Simulation summary

Ag3IBr2 (P-3m1)
functional: RPBE
min. optical phonon freq. at Γ (imag. as negative): 14.05 cm^-1

HgZn2Sn (F-43m)
functional: PET-OMat-S (machine-learned potential)
min. optical phonon freq. at Γ (imag. as negative): 30.70 cm^-1